DFT results

When ordered Si₀.₇₅Ge₀.₂₅N [Pm, monoclinic] is calculated with DFT-r2SCAN, the enthalpy of formation is -0.74 eV atom⁻¹.